Computed values

At the DFT-HSE06 level, ZnMnTe2 [Pmmm] (+2.25% biaxial strain in the (010) plane) shows a magnetization M of 0.0 μ_B/atom.